Within r2SCAN+rVV10 with HSE06 band edges, the A15 Nb₃Au(100)/orthorhombic Sr₂Sn(100) contact (remark: this method failed a lab check: a barrier's change between two metals on one substrate) is found to have an n-type barrier height of -0.0509 eV and a p-type barrier height of 0.579 eV.
the MgS/HgₓMg₁₋ₓS (x = 0.125) heterojunction, coherently strained to (110)-oriented GaAs was studied in HSE06 + SOC, where its conduction band offset of Hg₀.₁₂₅Mg₀.₈₇₅S with respect to MgS equals -0.690 eV, its valence band offset of MgS with respect to Hg₀.₁₂₅Mg₀.₈₇₅S equals -0.420 eV, its calculated band gap E_g of MgS equals 4.53 eV and its calculated band gap E_g of Hg₀.₁₂₅Mg₀.₈₇₅S equals 3.42 eV.
Within r2SCAN+rVV10, Fm-3m Cu(110) on Ia-3 In2O3(110) is found to have a closest atomic contact across the interface of 1.93 Å and an interface dipole Δ of 0.148 eV.
Within r2SCAN+rVV10, cubic YB₆(111)/rhombohedral Al₄C₃(0001) is found to have a closest atomic contact across the interface of 1.70 Å and an interface dipole Δ of 1.06 eV.
F-43m BeTe(110) on Fd-3m Ge(110) was studied in r2SCAN+rVV10, where its work of separation equals 1.60 J m-2, its closest atomic contact across the interface equals 2.24 Å and its interface dipole Δ equals -0.406 eV.
Within r2SCAN+rVV10 with HSE06 band edges, F-43m YPtSb(110) on R-3m NaYS2(10-14) is found to have a valence band offset of YPtSb with respect to NaYS₂ of 2.75 eV and a conduction band offset of YPtSb with respect to NaYS₂ of 0.210 eV.
P-4m2 HgCdTe2(001) [zincblende (100)] on I4/mmm Ba2ZnN2(101), fit 2 was studied in r2SCAN+rVV10 with HSE06 band edges, where its valence band offset of HgCdTe₂ with respect to Ba₂ZnN₂ equals 0.250 eV and its conduction band offset of HgCdTe₂ with respect to Ba₂ZnN₂ equals -0.501 eV.
Within r2SCAN+rVV10, MoSTe on Mo0.75W0.25Se2 is found to have an interlayer adhesion energy of 18.0 meV/Å², a vdW gap width of 3.73 Å and an interface dipole Δ of -0.130 eV.
Within HSE06 with r2SCAN's spin-orbit shift, the 2D heterostructure HfSe₃/WSi₂N₄ is found to have a calculated band gap E_g of WSi₂N₄ of 2.73 eV and a calculated band gap E_g of HfSe₃ of 1.05 eV.
Hf₃Sc [No. 194] was studied in r²SCAN (remark: the crystal is unstable), where its −ΔE for reaction with Mg(s) equals 0.14 eV per Mg atom.
R-3m NaYS2(0001) on Fm-3m CaF2(111) was studied in r2SCAN+rVV10 with HSE06 band edges, where its valence band offset of NaYS₂ with respect to CaF₂ equals 5.11 eV and its conduction band offset of NaYS₂ with respect to CaF₂ equals -1.20 eV.
the α-Ti₃SiC₂(0001)/X₁-La₂SiO₅(010) contact was studied in r2SCAN+rVV10 with HSE06 band edges (remark: this method failed a lab check: a barrier's change between two metals on one substrate), where its n-type barrier height equals 1.19 eV and its p-type barrier height equals 5.05 eV.
Within r2SCAN+rVV10, hexagonal WN(101̄2)/tetragonal CdZnTe₂(001) [zincblende (100)], coincidence cell 3 (remark: this method failed a lab check: work of separation) is found to have a work of separation of 1.77 J m-2.
Within r2SCAN+rVV10, cubic RuAl(110)/rhombohedral CuInO₂(011̄2) (remark: this method failed a lab check: work of separation) is found to have a work of separation of 1.97 J m-2.
the AlₓGa₁₋ₓN (x = 0.5)/AlₓGa₁₋ₓN (x = 0.875) heterojunction, coherently strained to (0001)-oriented AlN was studied in HSE06 + SOC (remark: this method failed a lab check: barrier for holes), where its valence band offset of Al₀.₅Ga₀.₅N with respect to Al₀.₈₇₅Ga₀.₁₂₅N equals 0.405 eV.
fcc Cu(111)/orthorhombic SrGa₂Te₄(110), coincidence cell 2 was studied in r2SCAN+rVV10 (remark: this method failed a lab check: work of separation), where its work of separation equals 1.36 J m-2.
Within r²SCAN, Ge in the Cu matrix (T = 650 K) is found to have a free energy of solute segregation to grain boundaries of -0.386 eV, a GB segregation energy at the energetically preferred site of -0.565 eV and a solute misfit volume of 3.68 Å^3.
Within r2SCAN+rVV10, cubic NdSe(100)/6H SiC(101̄0) is found to have a closest atomic contact across the interface of 2.47 Å and an interface dipole Δ of -2.80 eV.
Within r2SCAN+rVV10 with HSE06 band edges, the 2D heterostructure MgI₂/InSe (remark: this method failed a lab check: barrier for holes) is found to have a valence band offset of InSe with respect to MgI₂ of 0.305 eV.
Within r2SCAN+rVV10, fcc Al(100)/trigonal SrMg₂N₂(101̄1) (remark: this method failed a lab check: work of separation) is found to have a work of separation of 1.10 J m-2.
β′-TaRu(101)/hexagonal Hf(101̄1) was studied in r2SCAN+rVV10, where its work of separation equals 4.33 J m-2, its closest atomic contact across the interface equals 2.62 Å and its ΔΦ (TaRu relative to Hf) equals 0.648 eV.
Within r2SCAN+rVV10 with HSE06 band edges, Re(0001) on LiNbO3(11−20) (lithium niobate structure) is found to have an n-type barrier height of 1.24 eV.
Within r2SCAN+rVV10 with HSE06 band edges, Pnma SnS(100) on P-4m2 HgCdTe2(100) [zincblende (110)] is found to have a valence band offset of SnS with respect to HgCdTe₂ of 0.184 eV and a conduction band offset of SnS with respect to HgCdTe₂ of 0.980 eV.
Bi₄La₂Zn [No. 115] was studied in r2SCAN+rVV10, where its magnetization M equals 0.00 Bohr magnetons per atom.
Within r2SCAN+rVV10, hexagonal Ta₂AlC(0001)/rhombohedral BaTiO₃(112̄0) (remark: this method failed a lab check: work of separation) is found to have a work of separation of 2.08 J m-2.
Within r2SCAN+rVV10, tetragonal Mn₂Au(001)/CsCl-type TbZn(100) is found to have a work of separation of 3.26 J m-2, a closest atomic contact across the interface of 2.83 Å and a ΔΦ (Mn₂Au relative to TbZn) of 1.54 eV.
orthorhombic NaAlF₄(010)/rhombohedral Sb₂Te₂Se(0001) was studied in r2SCAN+rVV10, where its work of separation equals 0.213 J m-2, its closest atomic contact across the interface equals 3.25 Å and its interface dipole Δ equals -0.141 eV.
tetragonal Fe₂B(001)/monoclinic HfZrO₄(001) [ferroelectric hafnia (100)] was studied in r2SCAN+rVV10 (remark: this method failed a lab check: work of separation), where its work of separation equals 1.55 J m-2.
cubic SrMg(110)/cubic La₂Hf₂O₇(110) was studied in r2SCAN+rVV10 (remark: this method failed a lab check: work of separation), where its work of separation equals 0.976 J m-2.
Fm-3m NaF(100) on Pmn21 Te2SO7(010) was studied in r2SCAN+rVV10 with HSE06 band edges, where its valence band offset of NaF with respect to Te₂SO₇ equals 0.730 eV and its conduction band offset of NaF with respect to Te₂SO₇ equals 4.74 eV.
the tetragonal TiAl(110)/tetragonal Sr₃Ti₂O₇(001) contact was studied in r2SCAN+rVV10 with HSE06 band edges (remark: this method failed a lab check: a barrier's change between two metals on one substrate), where its n-type barrier height equals 0.0459 eV and its p-type barrier height equals 3.41 eV.
the hexagonal InN(0001)B/cubic SrF₂(111) interface, coincidence cell 2 was studied in r2SCAN+rVV10 with HSE06 band edges, where its valence band offset of InN with respect to SrF₂ equals 4.47 eV and its conduction band offset of InN with respect to SrF₂ equals -3.91 eV.